In in I4/mmm by HISS → electronic density of states near the Fermi level (within about 0.2 eV) 0.359 states/eV per atom, mean carrier speed at the Fermi energy 18.67 10⁵ m/s
IrPtGeSi in Pmc2_1 by DFT (PBEsol) → lowest zone-centre optic mode frequency (negative when imaginary) 70.99 cm^-1, electron-phonon coupling strength λ 0.281, mean free path of electrons at 300 K 10.67 nm